MgCrIn5 in P4/mmm, Cu substituting for Cr, 1 in 4 | DFT (PBEsol) | unit-cell parameter a 4.637 Å | cell parameter along the c axis 7.431 Å | average distance from the dopant site to its 8 nearest neighbors 2.720 Å | ΔV_atom/V_atom -0.215 %
W2Ir5Pt in Amm2, Ag substituting for Ir (site 2 of 3), 1 in 20 | r2SCAN meta-GGA | unit-cell parameter a 4.428 Å | unit-cell edge length b 5.538 Å | cell parameter along the c axis 9.557 Å | average distance from the dopant site to its 12 nearest neighbors 2.777 Å | ΔV_atom/V_atom 0.512 %
Ti2Ir2Co2ZnGa in P-4m2, W substituting for Ti (site 2 of 2), 1 in 8 | r2SCAN meta-GGA | unit-cell parameter a 4.243 Å | cell parameter along the c axis 5.990 Å | average distance from the dopant site to its 8 nearest neighbors 2.576 Å | ΔV_atom/V_atom 0.660 %
rhombohedral SrSn3 in R-3m, Ba substitutional on Sr (site 1 of 2), 1 in 8 | DFT (PBEsol) | unit-cell parameter a 6.915 Å | cell parameter along the c axis 32.77 Å | average distance from the dopant site to its 12 nearest neighbors 3.512 Å | ΔV_atom/V_atom 1.252 %
trigonal BaCaCu2Si2 in P-3m1 | r2SCAN meta-GGA | unit-cell parameter a 4.102 Å | cell parameter along the c axis 9.280 Å | density 4.429 g/cm3 | mean NN distance 2.679 Å | minimum interatomic distance 2.369 Å
monoclinic La3YPt8 in Cm, Cu substitutional on Pt (site 1 of 4), 1 in 24 | r2SCAN meta-GGA | unit-cell parameter a 9.550 Å | unit-cell edge length b 5.511 Å | cell parameter along the c axis 9.460 Å | average distance from the dopant site to its 6 nearest neighbors 2.641 Å | ΔV_atom/V_atom -0.411 %
InMoO4F in C2/m, Ta substituting for Mo, 1 in 4 | HSE06 hybrid DFT | unit-cell parameter a 9.338 Å | unit-cell edge length b 7.098 Å | cell parameter along the c axis 8.919 Å | average distance from the dopant site to its 4 nearest neighbors 1.849 Å | ΔV_atom/V_atom 2.904 %
BaCu3O4 in Cmmm, Te substituting for Cu (site 2 of 2), 1 in 12 | r2SCAN meta-GGA | unit-cell parameter a 5.538 Å | unit-cell edge length b 11.14 Å | cell parameter along the c axis 3.948 Å | average distance from the dopant site to its 4 nearest neighbors 1.987 Å | ΔV_atom/V_atom 1.913 %
tetragonal Rb3AuBr2 in I4/mmm, Ba substitutional on Rb (next to 4 Au and 2 Br), 1 in 15 | r2SCAN meta-GGA | unit-cell parameter a 4.890 Å | cell parameter along the c axis 20.77 Å | average distance from the dopant site to its 6 nearest neighbors 3.267 Å | ΔV_atom/V_atom -0.918 %
triclinic Pt4Cu3Al3 in P1 | r2SCAN meta-GGA | unit-cell parameter a 4.114 Å | unit-cell edge length b 5.157 Å | cell parameter along the c axis 7.287 Å
rhombohedral GST427, Cl substitutional on Te (site 4 of 4), 1 in 28 | r²SCAN+rVV10 | unit-cell parameter a 4.233 Å | cell parameter along the c axis 72.40 Å | average distance from the dopant site to its 6 nearest neighbors 3.050 Å | ΔV_atom/V_atom -0.130 %
rhombohedral TlCu2InCl6 in R-3, Ge substitutional on In, 1 in 4 | r2SCAN meta-GGA | unit-cell parameter a 6.671 Å | cell parameter along the c axis 21.57 Å | average distance from the dopant site to its 6 nearest neighbors 2.580 Å | ΔV_atom/V_atom -0.019 %
MgNi2O4 in C2/m, Zn substituting for Ni (site 1 of 3), 1 in 8 | r2SCAN meta-GGA | unit-cell parameter a 10.03 Å | unit-cell edge length b 5.818 Å | cell parameter along the c axis 5.859 Å | average distance from the dopant site to its 6 nearest neighbors 2.081 Å | ΔV_atom/V_atom 0.678 %
orthorhombic CdHg4SSe4 in F222 | r2SCAN meta-GGA | unit-cell parameter a 6.126 Å | unit-cell edge length b 6.129 Å | cell parameter along the c axis 30.56 Å
monoclinic Ca3CuRhO6 in C2/c | DFT (PBEsol) | unit-cell parameter a 8.971 Å | unit-cell edge length b 9.175 Å | cell parameter along the c axis 6.356 Å
tetragonal MgAl2Se4 in I-4, I substitutional on Se, 1 in 20 | r2SCAN meta-GGA | unit-cell parameter a 5.805 Å | cell parameter along the c axis 10.78 Å | average distance from the dopant site to its 3 nearest neighbors 2.827 Å | ΔV_atom/V_atom 1.452 %
GaAl2P3 in C2221 | HSE06 hybrid DFT | unit-cell parameter a 5.472 Å | unit-cell edge length b 16.42 Å | cell parameter along the c axis 5.474 Å | density 2.925 g/cm3 | mean NN distance 2.369 Å | minimum interatomic distance 2.369 Å
B-V2O5 in C2/c, C substituting for O (site 1 of 3), 10% C | HSE06 hybrid DFT | unit-cell parameter a 12.15 Å | unit-cell edge length b 4.671 Å | cell parameter along the c axis 5.364 Å | average distance from the dopant site to its 2 nearest neighbors 1.933 Å | ΔV_atom/V_atom 3.638 %
ZnO2 in Pa-3, Al substituting for Zn, 1 in 16 | r2SCAN meta-GGA | unit-cell parameter a 4.861 Å | average distance from the dopant site to its 6 nearest neighbors 1.931 Å | ΔV_atom/V_atom -0.732 %
monoclinic bismuth vanadium tetraoxide in C2 | HSE06 hybrid DFT | unit-cell parameter a 7.878 Å | unit-cell edge length b 5.726 Å | cell parameter along the c axis 5.323 Å
cubic Mn3Ge in Pm-3m | DFT (PBEsol) | unit-cell parameter a 3.593 Å | density 8.504 g/cm3 | mean NN distance 2.540 Å | minimum interatomic distance 2.540 Å
tetragonal SrMgZnGe2 in I-4m2 | r2SCAN meta-GGA | unit-cell parameter a 4.417 Å | cell parameter along the c axis 11.11 Å | density 4.941 g/cm3 | mean NN distance 2.768 Å | minimum interatomic distance 2.564 Å
trigonal RbNiInCl6 in P312 | r2SCAN meta-GGA | unit-cell parameter a 6.399 Å | cell parameter along the c axis 7.422 Å
monoclinic Cu2SnS2Se in Cm | r2SCAN meta-GGA | unit-cell parameter a 6.729 Å | unit-cell edge length b 11.64 Å | cell parameter along the c axis 6.450 Å